Computed values

Formula, Symmetry, Case, Theory, Average lattice thermal conductivity at 300 K from the Boltzmann transport equation with a machine-learned potential [W m⁻¹ K⁻¹], "κ_L along the highest-κ_L direction (BTE, MLIP, 300 K) [W m⁻¹ K⁻¹]", LTC in the most thermally resistive direction at 300 K from the phonon Boltzmann equation with MLIP force constants [W m⁻¹ K⁻¹], κ_L anisotropy (max/min) at 300 K from the phonon BTE with an ML potential, "Average isotopically pure lattice thermal conductivity at 300 K (BTE, machine-learning potential) [W m⁻¹ K⁻¹]", Average phonon broadening relative to mode frequency at 300 K from the BTE with a machine-learning force field [%]
TaAlMg2O6, R3, temperature: 300, "Boltzmann equation in PET-MAD, on a structure that the potential relaxed and DFT didn't", 7.21, 8.08, 5.46, 1.48, 7.23, 1.87